DFT results

compound, case, functional, remark, result
Pca2_1 ZrO2 (001) slab in vacuum (12 cation layers), "polar axis c, with 1 × (OH⁻ added on the positive face and H⁺ added on the negative face) per 27 Å² cell", r2SCAN+rVV10, not checked against measurements, mean cation Bader charge in cation layer 1 (counted from the polarization's positive face) 2.64 e; mean cation Bader charge in cation layer 2 (counted from the polarization's positive face) 2.68 e; mean cation Bader charge in cation layer 3 (counted from the polarization's positive face) 2.68 e; mean cation Bader charge in cation layer 4 (counted from the polarization's positive face) 2.68 e; mean cation Bader charge in cation layer 5 (counted from the polarization's positive face) 2.68 e; mean cation Bader charge in cation layer 6 (counted from the polarization's positive face) 2.68 e
a free-standing (101) film of 8 cation layers cut from polar orthorhombic (Pca21) Hf0.5Zr0.5O2, "polar axis c, Hf and Zr in alternate planes, with 1 H2O taken up on each face and 1 × (H⁺ taken off on the positive face and H⁺ added on the negative face) per 37 Å² cell", r2SCAN+rVV10, not checked against measurements, mean cation Bader charge in cation layer 1 (counted from the polarization's positive face) 2.61 e; mean cation Bader charge in cation layer 2 (counted from the polarization's positive face) 2.65 e; mean cation Bader charge in cation layer 3 (counted from the polarization's positive face) 2.68 e; mean cation Bader charge in cation layer 4 (counted from the polarization's positive face) 2.67 e; mean cation Bader charge in cation layer 5 (counted from the polarization's positive face) 2.67 e; mean cation Bader charge in cation layer 6 (counted from the polarization's positive face) 2.67 e
unsupported 6-cation-layer HfO2 (100) slab cleaved from the monoclinic P21/c phase, with 1 NH3 taken up on each face per 27 Å² cell, r2SCAN+rVV10, not checked against measurements, "mean cation Bader charge in cation layer 1 (counted from the surface, mean of both faces) 2.57 e; mean cation Bader charge in cation layer 2 (counted from the surface, mean of both faces) 2.64 e; mean cation Bader charge in cation layer 3 (counted from the surface, mean of both faces) 2.65 e"